Calculated properties

Calculations on HfO2 (polar orthorhombic, No. 29) doped with Ba and Ta on 6.25% and 12.5% of the cation sites respectively (fully relaxed at zero stress, one Hf26Ta4Ba2O64 special quasirandom structure, uniform switching path that exchanges the polar and spacer layers) with r²SCAN+rVV10 (remark: not checked against measurements) yield a switching barrier of 53.2 meV per formula unit, an energy of the reversed state relative to the start, with the dopants left in place of -5.4 meV per formula unit and a spontaneous polarization (half the charge switched along c) of 49.1 μC/cm². Calculations on polar orthorhombic (Pca21) ZrO2 with La on 6.25% of the cation sites and Ta on 6.25% of the cation sites ((001) film at -2% biaxial strain, one quasi-random Zr28La2Ta2O64 cell, lowest unconstrained path found for polarization reversal in 32 formula units) with HSE06 on r²SCAN+rVV10 geometries (remark: not checked against measurements) yield a switching barrier of 17.2 meV per formula unit. Calculations on polar orthorhombic (Pca21) ZrO2 with La on 6.25% of the cation sites and compensating vacancies on 1.56% of the O sites ((001) film at 0% biaxial strain, one quasi-random Zr30La2O63 cell, uniform polarization reversal with the polar and spacer layers swapping roles) with DFT (PBEsol) (remark: not checked against measurements) yield a switching barrier of 30.4 meV per formula unit, an energy of the reversed state relative to the start, with the dopants left in place of 21.1 meV per formula unit and a spontaneous polarization (half the charge switched along c) of 38.9 μC/cm². With r2SCAN meta-GGA, we obtain for HfO2 (polar orthorhombic, No. 29) doped with La and Ta on 6.25% and 6.25% of the cation sites respectively (Hf28La2Ta2O64 SQS (one configuration), (001) film strained biaxially by 0%, collective polarization reversal, o-t-o path) (remark: not checked against measurements; the tetragonal structure is distorted) a switching barrier of 55.2 meV per formula unit, an energy of the reversed state relative to the start, with the dopants left in place of -6.3 meV per formula unit and a spontaneous polarization (half the charge switched along c) of 49.4 μC/cm². Calculations on Zn-Zr co-doped wurtzite AlN with 16.7% Zn and 16.7% Zr on the cation sites (biaxially strained (-3%) (0001) film, single Al32Zn8Zr8N48 SQS, coherent polarization reversal through the layered hexagonal phase) with r²SCAN+rVV10 (remark: not checked against measurements) yield a switching barrier of 509.5 meV per formula unit, an energy of the reversed state relative to the start, with the dopants left in place of -7.5 meV per formula unit and a spontaneous polarization (half the charge switched along c) of 135.9 μC/cm². Calculations on HfO2 (polar orthorhombic Pca2₁) doped with Sr on 6.25% of the cation sublattice and charge-balanced by vacancies on 3.12% of O sites ((001) film, 0% biaxial strain, Hf30Sr2O62 SQS cell, homogeneous polarization switching via Pbcm with O crossing the cation planes) with DFT-LDA (remark: not checked against measurements) yield a switching barrier of 144.5 meV per formula unit, an energy of the reversed state relative to the start, with the dopants left in place of -0.1 meV per formula unit and a spontaneous polarization (half the charge switched along c) of 63.0 μC/cm². With HSE06 on r²SCAN+rVV10 geometries, we obtain for ZrO2:Ce (Pca2₁, Ce on 12.5% of cation sites) ((001) film, +2% biaxial strain, Zr28Ce4O64 SQS cell, homogeneous polarization switching via Pbcm with O crossing the cation planes) (remark: not checked against measurements) a switching barrier of 181.2 meV per formula unit. Calculations on ZrO2 (polar orthorhombic Pca2₁) doped with Ga on 6.25% of the cation sublattice and charge-balanced by vacancies on 1.56% of O sites ((111) film, -1% biaxial strain, Zr30Ga2O63 SQS cell, homogeneous polarization switching via Pbcm with O crossing the cation planes) with DFT-LDA (remark: not checked against measurements; the polar phase is strongly distorted) yield a switching barrier of 115.6 meV per formula unit, an energy of the reversed state relative to the start, with the dopants left in place of 8.2 meV per formula unit and a spontaneous polarization (half the charge switched along c) of 75.6 μC/cm². With HSE06 on r²SCAN+rVV10 geometries, we obtain for HfO2 (polar orthorhombic Pca2₁) doped with Sc on 6.25% of the cation sublattice and charge-balanced by vacancies on 1.56% of O sites ((111) film, +1% biaxial strain, Hf30Sc2O63 SQS cell, homogeneous polarization switching via Pbcm with O crossing the cation planes) (remark: not checked against measurements) a switching barrier of 197.7 meV per formula unit. Calculations on polar orthorhombic (Pca21) HfO2 with Y on 6.25% of the cation sites and Nb on 6.25% of the cation sites ((001) film at -2% biaxial strain, one quasi-random Hf28Y2Nb2O64 cell, uniform polarization reversal with the polar and spacer layers swapping roles) with r2SCAN meta-GGA (remark: not checked against measurements) yield a switching barrier of 72.8 meV per formula unit, an energy of the reversed state relative to the start, with the dopants left in place of -1.4 meV per formula unit and a spontaneous polarization (half the charge switched along c) of 58.4 μC/cm². With DFT (PBEsol), we obtain for polar orthorhombic (Pca21) HfO2 with Be on 3.12% of the cation sites and compensating vacancies on 1.56% of the O sites ((001) film at -2% biaxial strain, one quasi-random Hf31BeO63 cell, uniform polarization reversal with oxygen crossing the cation planes, through Pbcm) (remark: not checked against measurements) a switching barrier of 144.5 meV per formula unit, an energy of the reversed state relative to the start, with the dopants left in place of 10.4 meV per formula unit and a spontaneous polarization (half the charge switched along c) of 69.8 μC/cm². With HSE06 on r²SCAN+rVV10 geometries, we obtain for Ca-Zr co-doped wurtzite GaN with 8.33% Ca and 8.33% Zr on the cation sites (film orientation (0001), +2% biaxial strain, single quasi-random Ga40Ca4Zr4N48 supercell, lowest unconstrained path located for switching 48 formula units) (remark: not checked against measurements) a switching barrier of 76.8 meV per formula unit. Calculations on w-Al0.75Sc0.25N with 6.25% Hf and 2.08% compensating vacancies on the cation sublattice (film orientation (0001), 0% biaxial strain, single quasi-random Al32Sc12Hf3N48 supercell, lowest unconstrained path located for switching 48 formula units) with DFT-LDA (remark: not checked against measurements) yield a switching barrier of 53.4 meV per formula unit. Calculations on Y,F-codoped polar orthorhombic Hf0.5Zr0.5O2 (Pca2₁) with Y on 3.12% of cation sites and F on 1.56% of anion sites (fully relaxed at zero stress, one Zr16Hf15YO63F special quasirandom structure, uniform switching path that exchanges the polar and spacer layers) with DFT (PBEsol) (remark: not checked against measurements; another path to the same state is lower) yield a switching barrier of 99.3 meV per formula unit. Calculations on polar orthorhombic (Pca21) Hf0.5Zr0.5O2 with La on 6.25% of the cation sites and Ta on 6.25% of the cation sites ((001) film at +2% biaxial strain, one quasi-random Hf14Zr14La2Ta2O64 cell, uniform polarization reversal with oxygen crossing the cation planes, through Pbcm) with HSE06 on r²SCAN+rVV10 geometries (remark: not checked against measurements) yield a switching barrier of 191.5 meV per formula unit. With r2SCAN meta-GGA, we obtain for the polar orthorhombic Pca2_1 phase of HfO2 with 12.5% of its cations replaced by Y clustered on neighbouring sites and 3.12% of its O sites vacant for charge compensation (stress-free Hf28Y4O62 supercell, uniform polarization switching with interchange of the polar and nonpolar layers) (remark: not checked against measurements) a switching barrier of 54.7 meV per formula unit, an energy of the reversed state relative to the start, with the dopants left in place of 43.0 meV per formula unit and a spontaneous polarization (half the charge switched along c) of 41.3 μC/cm². Calculations on Mg-Hf co-doped wurtzite GaN with 8.33% Mg and 8.33% Hf on the cation sites (biaxially strained (+2%) (0001) film, single Ga40Mg4Hf4N48 SQS, coherent polarization reversal through the layered hexagonal phase) with DFT (PBEsol) (remark: not checked against measurements) yield a switching barrier of 325.3 meV per formula unit, an energy of the reversed state relative to the start, with the dopants left in place of 2.1 meV per formula unit and a spontaneous polarization (half the charge switched along c) of 117.8 μC/cm². Calculations on polar orthorhombic (Pca21) Hf0.5Zr0.5O2 with La on 12.5% of the cation sites and Mo on 6.25% of the cation sites (stress-free, one quasi-random Hf13Zr13La4Mo2O64 cell, uniform polarization reversal through the tetragonal structure) with DFT-LDA (remark: not checked against measurements; probably an upper bound) yield a switching barrier of 13.2 meV per formula unit. Calculations on ZrO2 (polar orthorhombic Pca2₁) doped with Sr on 6.25% of the cation sublattice and charge-balanced by vacancies on 3.12% of O sites (film orientation (111), -2% biaxial strain, single quasi-random Zr30Sr2O62 supercell, lowest unconstrained path located for switching 32 formula units) with HSE06 on r²SCAN+rVV10 geometries (remark: not checked against measurements; the path passes a structure below both polar states) yield a switching barrier of 23.8 meV per formula unit. With r²SCAN+rVV10, we obtain for Hf0.5Zr0.5O2:Sn (Pca2₁, Sn on 6.25% of cation sites) (film orientation (001), 0% biaxial strain, single quasi-random Hf15Zr15Sn2O64 supercell, lowest unconstrained path located for switching 32 formula units) (remark: not checked against measurements) a switching barrier of 36.5 meV per formula unit. Calculations on polar orthorhombic (Pca21) Hf0.5Zr0.5O2 with Ba on 6.25% of the cation sites and Ta on 12.5% of the cation sites (stress-free, one quasi-random Hf13Zr13Ta4Ba2O64 cell, lowest unconstrained path found for polarization reversal in 32 formula units) with r2SCAN meta-GGA (remark: not checked against measurements; the saddle is unconfirmed) yield a switching barrier of 6.5 meV per formula unit. Calculations on Hf0.5Zr0.5O2 (polar orthorhombic, No. 29) doped with Sc and W on 6.25% and 3.12% of the cation sites respectively (stress-free, single Zr15Hf14Sc2WO64 special quasirandom structure, collective polarization reversal through the Pbcm intermediate with oxygen crossing the cation planes) with DFT-LDA (remark: not checked against measurements) yield a switching barrier of 147.3 meV per formula unit, an energy of the reversed state relative to the start, with the dopants left in place of 1.7 meV per formula unit and a spontaneous polarization (half the charge switched along c) of 67.3 μC/cm². Calculations on In-Y co-doped wurtzite AlN with 12.5% In and 12.5% Y on the cation sites (stress-free, single Al36In6Y6N48 special quasirandom structure, lowest-barrier path found without constraints for polarization reversal in 48 formula units) with HSE06 on r²SCAN+rVV10 geometries (remark: not checked against measurements) yield a switching barrier of 71.5 meV per formula unit. Calculations on ZrO2 (polar orthorhombic Pca2₁) doped with Nd on 6.25% of the cation sublattice and charge-balanced by vacancies on 1.56% of O sites (film orientation (001), -2% biaxial strain, single quasi-random Zr30Nd2O63 supercell, lowest unconstrained path located for switching 32 formula units) with DFT (PBEsol) (remark: not checked against measurements) yield a switching barrier of 29.7 meV per formula unit. With HSE06 on r²SCAN+rVV10 geometries, we obtain for Zn-Ti co-doped wurtzite AlN with 8.33% Zn and 8.33% Ti on the cation sites (film orientation (0001), -1% biaxial strain, single quasi-random Al40Zn4Ti4N48 supercell, lowest unconstrained path located for switching 48 formula units) (remark: not checked against measurements) a switching barrier of 83.8 meV per formula unit. With HSE06 on r²SCAN+rVV10 geometries, we obtain for Hf0.5Zr0.5O2 (polar orthorhombic, No. 29) doped with Sr and W on 6.25% and 6.25% of the cation sites respectively (fully relaxed at zero stress, one Hf14Zr14Sr2W2O64 special quasirandom structure, uniform switching path that exchanges the polar and spacer layers) (remark: not checked against measurements) a switching barrier of 23.7 meV per formula unit. Calculations on Mg-Ge co-doped wurtzite AlN with 4.17% Mg and 4.17% Ge on the cation sites (0 GPa, one Al44Mg2Ge2N48 quasirandom supercell, spatially uniform +P to −P switching through P6_3/mmc) with DFT-LDA (remark: not checked against measurements) yield a switching barrier of 201.1 meV per formula unit, an energy of the reversed state relative to the start, with the dopants left in place of 1.5 meV per formula unit and a spontaneous polarization (half the charge switched along c) of 135.5 μC/cm². Calculations on polar orthorhombic (Pca21) HfO2 with Lu on 6.25% of the cation sites and compensating vacancies on 1.56% of the O sites ((001) film at -2% biaxial strain, one quasi-random Hf30Lu2O63 cell, uniform polarization reversal with the polar and spacer layers swapping roles) with DFT (PBEsol) (remark: not checked against measurements) yield a switching barrier of 65.7 meV per formula unit, an energy of the reversed state relative to the start, with the dopants left in place of 19.6 meV per formula unit and a spontaneous polarization (half the charge switched along c) of 55.4 μC/cm². With HSE06 on r²SCAN+rVV10 geometries, we obtain for Hf0.5Zr0.5O2 (polar orthorhombic Pca2₁) doped with Be on 3.12% of the cation sublattice and charge-balanced by vacancies on 1.56% of O sites (film orientation (111), -2% biaxial strain, single quasi-random Zr16Hf15BeO63 supercell, lowest unconstrained path located for switching 32 formula units) (remark: not checked against measurements) a switching barrier of 17.2 meV per formula unit. With DFT-LDA, we obtain for calcium-doped wurtzite Zn0.67Mg0.33O (4.17% of cation sites) (0 GPa, one Zn30Mg16Ca2O48 quasirandom supercell, spatially uniform +P to −P switching through P6_3/mmc) (remark: not checked against measurements) a switching barrier of 49.4 meV per formula unit, an energy of the reversed state relative to the start, with the dopants left in place of 0.4 meV per formula unit and a spontaneous polarization (half the charge switched along c) of 82.3 μC/cm². Calculations on Y,Cl-codoped polar orthorhombic ZrO2 (Pca2₁) with Y on 3.12% of cation sites and Cl on 1.56% of anion sites (fully relaxed at zero stress, one Zr31YO63Cl special quasirandom structure, uniform switching path that exchanges the polar and spacer layers) with r²SCAN+rVV10 (remark: not checked against measurements; the band's highest image may be no saddle; another path to the same state is lower) yield a switching barrier of 98.4 meV per formula unit. Calculations on wurtzite AlN with B on 12.5% of the cation sites and La on 12.5% of the cation sites (stress-free, one quasi-random Al36B6La6N48 cell, uniform polarization reversal through the layered hexagonal structure) with r²SCAN+rVV10 (remark: not checked against measurements) yield a switching barrier of 283.6 meV per formula unit, an energy of the reversed state relative to the start, with the dopants left in place of -26.6 meV per formula unit and a spontaneous polarization (half the charge switched along c) of 128.7 μC/cm².